DFT results

Formula  System  Theory  Remark  Smallest bonded Zn–O distance [Å]  Largest bonded Zn–O distance [Å]  Zn–Cl bond length to the adsorbate [Å]
clean amorphous InGaZnO4 surface  surface Zn atom (bonded to 3 O, and to Cl of the adsorbate; 1.7 Å below the adsorbate-free surface's top heavy atom) beside intact adsorbed AlCl3, 0.86 nm⁻² coverage  r²SCAN+rVV10  one small patch, and a learned potential made the glass  1.91  2.05  2.24
hydroxyl-terminated wurtzite ZnO(0001) with bridging OH at a surface density of 5.6 nm⁻²  surface Zn atom (bonded to 3 O, and to Cl of the adsorbate; 1.4 Å below the adsorbate-free surface's top heavy atom) beside the adsorbed product of the step O-H* + AlCl3 → O-AlCl2* + HCl, 0.92 nm⁻² coverage  r²SCAN+rVV10  the slab has an unscreened polarization field; the product may have lower forms  1.92  1.94  2.47